Computed values

At the PBEsol ΔSCF on r²SCAN+rVV10 geometries level, a surface Ru atom (bonded to O and 9 Ru, and to Cl of the adsorbate; 1.1 Å below the adsorbate-free surface's top heavy atom) beside reacted SiMe3Cl (split into C3H9Si (on O) and Cl (on Ru)) on Ru(0001)-p(2×2)-O (θ = 1/4, hcp sites) (coverage 0.99 per nm²) (remark: its lab check passed, but had no case like this; other products may be lower) shows a Ru 3d5/2 binding energy (referenced to the Fermi level, calibrated to one measured line) of 280.05 eV and an EB(Ru 3d5/2) − EB(substrate Ru 3d5/2) of 0.06 eV. According to PBEsol ΔSCF on r²SCAN+rVV10 geometries, a surface Ru atom (bonded to 6 Al and 4 Ru, and to O of the adsorbate; 0.1 Å above the adsorbate-free surface's top heavy atom) beside intact adsorbed N2O on clean RuAl(110) surface (coverage 1.00 per nm²) (remark: its lab check passed, but had no case like this; its calibration, in a metal, may not carry over; at best metastable, as a reacted form is lower) has a Ru 3d5/2 binding energy (referenced to the Fermi level, calibrated to one measured line) of 279.04 eV.